Calculated properties

Q: What does r2SCAN+U give for MoO$_{8}$RbW$_{2}$ (P$\bar{3}$m1, No. 164)?
A: The closest W–O contact distance is 1.74 Å, the closest Mo–O contact distance is 2.09 Å and the closest Rb–O contact distance is 3.01 Å.